DFT results

Task: estimate the DFT (LDA) result for CoCu3 (I4/mmm).
Answer: lowest optical phonon at the zone centre (negative if imaginary) 198.2 cm⁻¹